| Compound | System | Functional | Remark | Result |
|---|---|---|---|---|
| amorphous Ga-Zn oxide (Ga:Zn = 2:1) | Ga atom (bonded to 5 O; to 4 O without the defect; 2.59 Å from the defect) at interstitial H (charge +1; as a hydroxyl; nearest metals Ga at 2.4 Å, Zn at 2.5 Å, Ga at 2.6 Å, Ga at 3.0 Å and Ga at 3.1 Å) | r²SCAN | such values missed their lab check; a learned potential made the glass | C_Q (e²qQ/h) of ⁷¹Ga -18.4 MHz; ηQ 0.67 |
| α-cristobalite SiO2(101) with 2.4 OSiMe3 and 2.4 OH per nm² | C atom (in a molecule with no bond to the surface; bonded to 3 H and C; one of 6 alike) of intact adsorbed W(NtBu)2(NMe2)2, coverage 0.61 per nm² | r²SCAN+rVV10 | one of several forms of this termination | C–H bond length 1.09 Å; r(C-C) 1.53 Å; height z (z = 0 at the top heavy atom of the adsorbate-free surface) 3.5 Å |
| three-pulse thermal ALD process for CoSi2 with Co(CH2CHCH2)(CO)3 first, Si2Cl6 second and H2 third on Co- and Si-co-terminated CoSi2(110) | doses: 10 Pa for 2 s then 100 Pa for 10 s then 100 Pa for 10 s, with 5 s purges | a mean-field microkinetic model on optB88-vdW//rev-vdW-DF2 (worse than guessing on published processes) | this model missed its lab check; the model has no sink for the precursor's carbon, so any that stays limits growth; self-limited growth, off the film's composition, with solid C favoured; the amount may depend on the film's assumed reach | net growth per cycle of cobalt at a deposition temperature of 400 °C 0.87 atoms/nm²; net growth per cycle of silicon at a deposition temperature of 400 °C 0.61 atoms/nm² |
| fluorine-passivated Si(100)-2×1 surface with one fluorine atom on each dimer atom | etch step (*Ge)2(*GeF)SiF + F2(g) → (*Ge)(*GeF)SiF2 + *GeF (F2 breaking the Si-Ge back bond; Ge in place of three of the site's Si neighbours), computational cell spanning 1.18 nm² in the surface plane | r²SCAN+rVV10 | - | bond length d_Si–F in the product for the bond formed in the reaction 1.58 Å; bond length d_Ge–F in the product for the bond formed in the reaction 1.83 Å |